DFT results

| crystal | space group | functional | highest NQR line (O) [MHz] |
|---|---|---|---|
| Sr2NiTiO6 | No. 225 | r²SCAN+U | 2.35 |
| K2PaWO6 | Fm-3m | r2SCAN | 0.309 |
| CaCu3Ti4O12 | Im-3 | r2SCAN | 0.566 |
| SrPd3Rh4O12 | Im-3 | r2SCAN | 1.80 |